SbP5(001) surface in P21/m, 10.8 Å thick film by hybrid DFT (HSE06) => computed smallest direct gap 1.219 eV
CrB-type SrGe in Cmcm by DFT (PBEsol) => electronic DOS in a window of about ±0.2 eV centered on the Fermi energy 0.396 states/eV per atom, average Fermi velocity 4.234 10⁵ m/s
CsRbSrSe2O8 in R3m by DFT (r2SCAN) (remark: doubtful: the cell and its end members may not have kept one structure) => mixing energy relative to Rb2SrSe2O8 and Cs2SrSe2O8 in the R-3m structure 4.116 meV atom⁻¹
gamma-TiAl in P4/mmm, Y substituting for Ti, 1 in 16 by SevenNet-l3i5 (machine-learned potential) => substitutional energy 0.58 eV